Computed values

Calculations on GeO4Si [P2_12_12, #18] (at 4 GPa) with DFT (PBE) yield a longest center-to-vertex distance in the Si coordination polyhedron of 1.838 Å and a dilatation ΔV/V of -1.483 %.

Calculations on GeO8Si3 [C2/m, #12] (+1.5% biaxial strain in the (100) plane) with DFT (PBEsol) yield a longest center-to-vertex distance in the Si coordination polyhedron of 1.847 Å and a (100) out-of-plane strain of -1.389 %.

With DFT (PBE), we obtain for BaCaSi4 (barium calcium silicide) [P2/m, #10] (-1% uniaxial strain along [010]) a longest center-to-vertex distance in the Si coordination polyhedron of 2.483 Å and an average transverse strain of 0.329 %.

With DFT (PBE), we obtain for Ir2CoNi5Si8 (iridium cobalt nickel silicide) [Pm, #6] (+3% biaxial strain in the (001) plane) a longest center-to-vertex distance in the Si coordination polyhedron of 2.806 Å and a (001) out-of-plane strain of -2.855 %.

Calculations on SnGe3Si2N8 [Pm] (-1.5% uniaxial strain along [100]) with DFT (PBEsol) yield a longest center-to-vertex distance in the Si coordination polyhedron of 1.806 Å and an average transverse strain of 0.356 %.

With r2SCAN meta-GGA, we obtain for HfSiO4 [P2] (-0.75% uniaxial strain along [010]) a longest center-to-vertex distance in the Si coordination polyhedron of 1.629 Å and an average transverse strain of 0.330 %.

Calculations on GeNi2Si [Pmc2_1, #26] (+2% uniaxial strain along [001]) with DFT (PBE) yield a longest center-to-vertex distance in the Si coordination polyhedron of 2.792 Å and an average transverse strain of -0.641 %.

With r2SCAN meta-GGA, we obtain for GeSi7TaW3 [Cm, #8] (+4.5% uniaxial strain along [010]) a longest center-to-vertex distance in the Si coordination polyhedron of 2.721 Å and an average transverse strain of -1.015 %.

Calculations on Ca3SeSi [Imma, #74] with r2SCAN meta-GGA yield a longest center-to-vertex distance in the Si coordination polyhedron of 3.016 Å.

Calculations on GeSi7Ti8 [P2/m, #10] (-2.4% uniaxial strain along [100]) with DFT (PBE) yield a longest center-to-vertex distance in the Si coordination polyhedron of 2.839 Å and an average transverse strain of 0.733 %.

Calculations on Ti2IrNiSi2 (titanium iridium nickel silicide) [P2_1/m, #11] (+0.75% uniaxial strain along [001]) with DFT (PBE) yield a longest center-to-vertex distance in the Si coordination polyhedron of 2.693 Å and an average transverse strain of -0.246 %.

Calculations on Ge3Ni4Si [Pm, #6] (+0.8% biaxial strain in the (010) plane) with DFT (PBE) yield a longest center-to-vertex distance in the Si coordination polyhedron of 2.464 Å and a (010) out-of-plane strain of -0.935 %.

With DFT (PBEsol), we obtain for Ti2TaNbSi8 (titanium tantalum niobium silicide) [Cm, #8] (-0.5% uniaxial strain along [001]) a longest center-to-vertex distance in the Si coordination polyhedron of 2.761 Å and an average transverse strain of 0.110 %.

Calculations on GeSi5W3 [Fmm2, #42] (at 4 GPa) with r2SCAN meta-GGA yield a longest center-to-vertex distance in the Si coordination polyhedron of 2.650 Å and a dilatation ΔV/V of -1.699 %.

With DFT (PBEsol), we obtain for TiNbSi4 [F222] (+1.6% uniaxial strain along [100]) a longest center-to-vertex distance in the Si coordination polyhedron of 3.237 Å and an average transverse strain of -0.224 %.

With DFT (PBEsol), we obtain for C49 Si2Ti [Cmcm, #63] (-1.5% uniaxial strain along [010]) a longest center-to-vertex distance in the Si coordination polyhedron of 3.063 Å and an average transverse strain of 0.245 %.

With DFT (PBE), we obtain for CeNiSi2 (cerium nickel silicide) [Cmcm, #63] (-2% biaxial strain in the (001) plane) a longest center-to-vertex distance in the Si coordination polyhedron of 2.406 Å and a (001) out-of-plane strain of 1.362 %.

Calculations on TaNbMoSi6 (tantalum niobium molybdenum silicide) [P2, #3] (+1% uniaxial strain along [001]) with DFT (PBEsol) yield a longest center-to-vertex distance in the Si coordination polyhedron of 3.293 Å and an average transverse strain of -0.169 %.

With DFT (PBE), we obtain for open-framework Si (Si24) (-2.25% biaxial strain in the (001) plane) a longest center-to-vertex distance in the Si coordination polyhedron of 2.393 Å and a (001) out-of-plane strain of 1.330 %.

With DFT (PBE), we obtain for BaAl2Si2 (barium aluminum silicide) [Pnma, #62] (-1.5% biaxial strain in the (001) plane) a longest center-to-vertex distance in the Si coordination polyhedron of 2.569 Å.

With DFT (PBE), we obtain for ZrTiSi2 (zirconium titanium silicide) [Pmmm, #47] (at 12 GPa) a longest center-to-vertex distance in the Si coordination polyhedron of 2.845 Å and a dilatation ΔV/V of -8.437 %.

Calculations on Al8C3Si3 [Cm, #8] (+2% biaxial strain in the (001) plane) with DFT (PBEsol) yield a longest center-to-vertex distance in the Si coordination polyhedron of 2.810 Å and a (001) out-of-plane strain of -2.269 %.

Calculations on Hf2ZrNiSi4 (hafnium zirconium nickel silicide) [Pm, #6] (-1% uniaxial strain along [010]) with r2SCAN meta-GGA yield a longest center-to-vertex distance in the Si coordination polyhedron of 3.152 Å and an average transverse strain of 0.536 %.

Calculations on Co2Ni3Si10 [Immm] (+2.4% uniaxial strain along [010]) with DFT (PBEsol) yield a longest center-to-vertex distance in the Si coordination polyhedron of 2.787 Å and an average transverse strain of -0.849 %.

Calculations on C4Ge3Si5 [Pm, #6] (at 5 GPa) with DFT (PBE) yield a longest center-to-vertex distance in the Si coordination polyhedron of 2.533 Å and a dilatation ΔV/V of -3.975 %.

With DFT (PBE), we obtain for Ta2VSi6 (tantalum vanadium silicide) [C222, #21] a longest center-to-vertex distance in the Si coordination polyhedron of 2.857 Å.

Calculations on Lu2Ni3Si5 (lutetium nickel silicide) [Ibam, #72] (+2% uniaxial strain along [010]) with DFT (PBE) yield a longest center-to-vertex distance in the Si coordination polyhedron of 2.581 Å and an average transverse strain of -0.656 %.

Calculations on PtPdNi2Si4 (platinum palladium nickel silicide) [Pm, #6] (+2.4% biaxial strain in the (010) plane) with DFT (PBEsol) yield a longest center-to-vertex distance in the Si coordination polyhedron of 2.734 Å and a (010) out-of-plane strain of -3.224 %.

Calculations on Zn2GeSiN4 [Pc] (-1.2% uniaxial strain along [001]) with DFT (PBEsol) yield a longest center-to-vertex distance in the Si coordination polyhedron of 1.765 Å and an average transverse strain of 0.299 %.

With DFT (PBEsol), we obtain for Ge15Si [Pm, #6] (at 2 GPa) a longest center-to-vertex distance in the Si coordination polyhedron of 2.410 Å and a dilatation ΔV/V of -2.659 %.

With r2SCAN meta-GGA, we obtain for W3Mo2Si10 [Fmmm] a longest center-to-vertex distance in the Si coordination polyhedron of 2.633 Å.

With r2SCAN meta-GGA, we obtain for GeO8Si2Ti [P-1, #2] a longest center-to-vertex distance in the Si coordination polyhedron of 1.846 Å.